With r2SCAN+U+rVV10, we obtain for FeMnBr6 (space group #15) a nearest neighbours (Fe–Br) of 2.46 Å and a nearest neighbours (Mn–Br) of 2.49 Å.
Calculations on Cd2Rb2CsCl7 (space group #139) with r2SCAN+rVV10 yield a nearest neighbours (Cd–Cl) of 2.56 Å, a nearest neighbours (Rb–Cl) of 3.21 Å and a nearest neighbours (Cs–Cl) of 3.65 Å.
With r2SCAN meta-GGA, we obtain for CrLiH4 (space group #141) a nearest neighbours (Cr–H) of 1.81 Å and a nearest neighbours (Li–H) of 1.96 Å.
With r2SCAN meta-GGA, we obtain for TlScC2O6 (space group #15) a nearest neighbours (C–O) of 1.28 Å, a nearest neighbours (Sc–O) of 2.06 Å and a nearest neighbours (Tl–O) of 2.73 Å.
With r2SCAN meta-GGA, we obtain for BiGa2OF7 (space group Imm2) a nearest neighbours (Ga–F) of 1.89 Å, a nearest neighbours (Ga–O) of 1.89 Å and a nearest neighbours (Bi–O) of 2.13 Å.
Calculations on GaBaSb (space group #156) with r2SCAN+rVV10 yield a nearest neighbours (Ga–Sb) of 2.83 Å and a nearest neighbours (Ba–Ga) of 3.26 Å.
Calculations on MnZnAl2 (space group I-4m2) with r2SCAN meta-GGA yield a nearest neighbours (Mn–Al) of 2.65 Å and a nearest neighbours (Zn–Al) of 2.65 Å.
Calculations on SrCaRhGa (space group R3m) with r2SCAN+rVV10 yield a nearest neighbours (Rh–Ga) of 2.45 Å, a nearest neighbours (Ca–Ga) of 3.09 Å and a nearest neighbours (Sr–Rh) of 3.25 Å.
Calculations on BaSrMnTe3 (space group Pnma) with r2SCAN+rVV10 yield a nearest neighbours (Mn–Te) of 2.71 Å, a nearest neighbours (Sr–Te) of 3.28 Å and a nearest neighbours (Ba–Te) of 3.50 Å.
With r2SCAN meta-GGA, we obtain for In3ZnBa4 (space group #123) a nearest neighbours (Ba–Zn) of 3.60 Å and a nearest neighbours (Ba–In) of 3.67 Å.
Calculations on HfPd9Ag2 (space group P4/mmm) with r2SCAN meta-GGA yield a nearest neighbours (Hf–Pd) of 2.78 Å, a nearest neighbours (Pd–Pd) of 2.78 Å and a nearest neighbours (Pd–Ag) of 2.79 Å.
Calculations on Mn6TiSi6 (space group #191) with r2SCAN meta-GGA yield a nearest neighbours (Mn–Si) of 2.41 Å, a nearest neighbours (Si–Si) of 2.51 Å and a nearest neighbours (Ti–Si) of 2.65 Å.
With r2SCAN+rVV10, we obtain for K2CaNpSe4 (space group P2/m) a nearest neighbours (Np–Se) of 2.80 Å, a nearest neighbours (Ca–Se) of 2.95 Å and a nearest neighbours (K–Se) of 3.23 Å.
With r2SCAN meta-GGA, we obtain for SnPt5Sb (space group #123) a nearest neighbours (Pt–Sb) of 2.69 Å and a nearest neighbours (Pt–Sn) of 2.84 Å.
Calculations on Ga7CuLa2 (space group #99) with r2SCAN meta-GGA yield a nearest neighbours (Cu–Ga) of 2.40 Å, a nearest neighbours (Ga–Ga) of 2.47 Å and a nearest neighbours (La–Ga) of 3.27 Å.
With r2SCAN meta-GGA, we obtain for NpSiH (space group Cmcm) a nearest neighbours (Np–H) of 2.31 Å and a nearest neighbours (Si–Si) of 2.39 Å.
Calculations on La7AsS5 (space group #63) with r2SCAN+rVV10 yield a nearest neighbours (La–S) of 2.82 Å and a nearest neighbours (La–As) of 3.00 Å.
With r2SCAN meta-GGA, we obtain for In2PtMg8 (space group #71) a nearest neighbours (Mg–Pt) of 2.61 Å, a nearest neighbours (Mg–In) of 2.97 Å and a nearest neighbours (Mg–Mg) of 3.03 Å.
With r2SCAN meta-GGA, we obtain for Mg6IrGa2 (space group P-62m) a nearest neighbours (Mg–Ir) of 2.65 Å and a nearest neighbours (Mg–Ga) of 2.88 Å.
With r2SCAN meta-GGA, we obtain for PdRh3La2P4 (space group #115) a nearest neighbours (Rh–P) of 2.36 Å, a nearest neighbours (Pd–P) of 2.50 Å and a nearest neighbours (La–P) of 3.14 Å.
Calculations on SnAuBa (space group #44) with r2SCAN meta-GGA yield a nearest neighbours (Au–Sn) of 2.88 Å, a nearest neighbours (Ba–Au) of 3.41 Å and a nearest neighbours (Ba–Sn) of 3.44 Å.
With r2SCAN meta-GGA, we obtain for Cu3Mg (space group #194) a nearest neighbours (Cu–Cu) of 2.54 Å and a nearest neighbours (Mg–Cu) of 2.65 Å.
With r2SCAN meta-GGA, we obtain for YMgCu4 (space group F-43m) a nearest neighbours (Cu–Cu) of 2.51 Å, a nearest neighbours (Mg–Cu) of 2.97 Å and a nearest neighbours (Y–Cu) of 2.97 Å.
Calculations on C12H12CuN10O6 (space group #2) with r2SCAN+rVV10 yield a nearest neighbours (C–H) of 1.08 Å, a nearest neighbours (N–N) of 1.13 Å, a nearest neighbours (O–N) of 1.23 Å, a nearest neighbours (C–N) of 1.34 Å and a nearest neighbours (Cu–N) of 1.96 Å.